{"formula": "monoclinic HfO2", "case": "Br substituting for O (Br_O), on the O site with 3 Hf neighbours at a mean 2.08 Å, net spin 0 μB at charge +1 and 1 μB at charge 0", "xc": "HISS", "remark": "such values missed their lab check", "relaxation energy (charge +1, from the geometry of charge 0) [eV]": 1.06, "Huang Rhys factor (charge +1, from the geometry of charge 0)": 27, "effective phonon energy (charge +1, along the +1/0 configuration coordinate) [meV]": 33, "effective phonon energy (charge 0, along the +1/0 configuration coordinate) [meV]": 30}